Simulation summary

According to B3LYP-D4/C-PCM, the first transition state in the aqueous cleavage of the W-O bond of WO2(OH)-OWO2OH (a cluster model of WO3) by NH2OH (by its O) (3 further explicit waters, etchant at 1 mol/L, a path on which the metal first binds the new group; at this point: W-O forms and H transfer) has an imaginary frequency (absolute value) of 302 cm⁻¹, an incipient W–O bond length of 2.525 Å and a forming bond–leaving group bond angle of 76 degrees.
At the ωB97X-D3(BJ) level, the saddle point for the gas-phase TaBr4F + HF → TaBr3F2 + HBr protonolysis reaction (on the singlet potential energy surface) shows an imaginary frequency ν‡ (absolute value) of 714 cm⁻¹ and a sum of Hirshfeld charges on the atoms of the first reactant of 0.03 e.
According to ωB97X-D3(BJ), the transition state of the gas-phase ligand exchange Ta(N(CH3)2)5 + SiH2Cl2 → TaH(N(CH3)2)4 + SiHCl2N(CH3)2 (singlet channel, step 1 out of 2) has an imaginary frequency ν‡ (absolute value) of 56 cm⁻¹ and a sum of Hirshfeld charges on the atoms of the first reactant of 0.01 e.
At the ωB97X-D3(BJ) level, the transition state of the gas-phase oxidative addition Ru(cod)(CO)2 + H2O → RuH(cod)(OH)(CO)2 (singlet path; cod: 1,5-cyclooctadiene) shows an imaginary frequency ν‡ (absolute value) of 1356 cm⁻¹ and a sum of Hirshfeld charges on the atoms of the first reactant of 0.18 e.
According to ωB97X-D3(BJ), the saddle point for the gas-phase SiI(CH3)3 + HI → SiI2(CH3)2 + CH4 protonolysis reaction (on the singlet potential energy surface) has an imaginary frequency ν‡ (absolute value) of 237 cm⁻¹, a r(Si–H) for the extra bond linking the two reactants of 1.82 Å, a Si-H Mayer bond order (extra bond between the reactants) of 0.19 and a sum of Hirshfeld charges on the atoms of the first reactant of 0.31 e.
At the ωB97X-D3(BJ) level, the transition state of the gas-phase protolysis Pt(MeCp)(CH3)F2 + HF → Pt(MeCp)F3 + CH4 (on the singlet potential energy surface) shows an imaginary frequency ν‡ (absolute value) of 946 cm⁻¹, a r(Pt–H) for the extra bond linking the two reactants of 1.87 Å, a Pt-H Mayer bond order (extra bond between the reactants) of 0.13 and a sum of Hirshfeld charges on the atoms of the first reactant of 0.21 e.
At the ωB97X-D3(BJ) level, the transition state for protolytic elimination of HF from NbF5 + CH3C(O)OH to form Nb(CH3C(O)O)F4 in the gas phase (on the singlet potential energy surface) shows an imaginary frequency ν‡ (absolute value) of 182 cm⁻¹ and a sum of Hirshfeld charges on the atoms of the first reactant of 0.02 e.
At the ωB97X-D3(BJ) level, the transition state of the gas-phase oxidative addition TaHCp2 + CH3OH → TaH2(CH3O)Cp2 (on the singlet potential energy surface) shows an imaginary frequency ν‡ (absolute value) of 1375 cm⁻¹ and a sum of Hirshfeld charges on the atoms of the first reactant of 0.13 e.
According to ωB97X-D3(BJ), the transition state of the gas-phase protolysis TaCp(CO)4 + HCl → TaCl(CO)4 + CpH (singlet path) has an imaginary frequency ν‡ (absolute value) of 268 cm⁻¹ and a sum of Hirshfeld charges on the atoms of the first reactant of 0.42 e.
At the ωB97X-D3(BJ) level, the transition state of the gas-phase reaction Hf(CH3)2Cp2 + Si(OH)3(Si(OH)3) → Hf(Si(OH)3)(CH3)2Cp + Si(OH)3(cyclo[CHCHCHCHCH]) (singlet path; second reactant: a molecular model of an oxygen vacancy, which is an Si-Si bond; surface modeled: silica) (remark: another of the model's groups binds in the highest saddle, which may lie too low) shows an imaginary frequency ν‡ (absolute value) of 96 cm⁻¹, a r(Hf-O) for the shorter additional inter-reactant bond of 2.28 Å, a Mayer bond order of the shorter additional Hf-O bond between the two reactants of 0.41, a Hf–O bond length for the longer additional bond between the two reactants of 2.32 Å, a Hf-O Mayer bond index for the longer of the additional bonds between the reactant fragments of 0.37 and a r(C–H) for the extra bond linking the two reactants of 1.96 Å.
According to ωB97X-D3(BJ), the transition state for the gas-phase ligand-exchange reaction AlH(CH3)2 + SiH4 → AlH2(CH3) + SiH3CH3 (on the singlet potential energy surface) has an imaginary frequency ν‡ (absolute value) of 371 cm⁻¹, a r(Al–Si) for the extra bond linking the two reactants of 2.61 Å, an Al-Si Mayer bond order (extra bond between the reactants) of 0.33 and a sum of Hirshfeld charges on the atoms of the first reactant of 0.03 e.
According to ωB97X-D3(BJ), the transition state of the gas-phase protolysis Sn(CH3)2(NH2)2 + NH3 → Sn(CH3)(NH2)3 + CH4 (singlet path) has an imaginary frequency ν‡ (absolute value) of 1398 cm⁻¹ and a sum of Hirshfeld charges on the atoms of the first reactant of -0.11 e.